Simulation summary

Q: What does r2SCAN give for TiIrAu (100) [C2/m] (17.4-Å-thick slab)?
A: The γ_surf is 1.97 J/m².

Q: What does EAM (force field) give for Ta4FePt (101) [P4/mcc] (7.9-Å-thick slab)?
A: The γ_surf is 2.20 J/m².

Q: What does PBEsol give for SnHgS2 (11-20) [R-3m] (3.6-Å-thick slab)?
A: The γ_surf is 0.21 J/m².

Task: estimate the PBEsol result for CaMgAu4In2 (11-20) [R-3m] (4.8-Å-thick slab).
Answer: γ_surf 0.77 J/m²

Q: What does r2SCAN give for ScCoNiGe2 (100) [I-4m2] (3.8-Å-thick slab) (remark: doubtful: it includes the strain energy of another functional's geometry)?
A: The γ_surf is 1.59 J/m².

Task: estimate the PBEsol result for Y5RuCu4 (101) [P4/mmm] (10.0-Å-thick slab).
Answer: γ_surf 1.57 J/m²

Task: estimate the PET-MAD-S 1.6 (machine-learned potential) result for Ti4Mo3 (010) [Cm] (4.7-Å-thick slab).
Answer: γ_surf 2.64 J/m²

Q: What does PBEsol give for LaPtPdIn (10-10) [P63mc] (12.0-Å-thick slab)?
A: The γ_surf is 1.47 J/m².

Q: What does SCAN+rVV10 give for Ru5Ir (10-10) [P-62m] (8.1-Å-thick slab) (remark: doubtful: it includes the strain energy of another functional's geometry)?
A: The γ_surf is 4.05 J/m².

Q: What does r2SCAN give for the (010) surface of Sc4CP2 [Pbam] (10.3 Å film)?
A: The γ_surf is 1.70 J/m².

Task: estimate the r2SCAN+rVV10 result for Mn5FeCo6 (010) [Cmmm] (6.0-Å-thick slab) (remark: doubtful: it includes the strain energy of another functional's geometry).
Answer: γ_surf 2.70 J/m²

Q: What does PBEsol give for MgRh3In2 (010) [Cmmm] (20.1-Å-thick slab)?
A: The γ_surf is 1.67 J/m².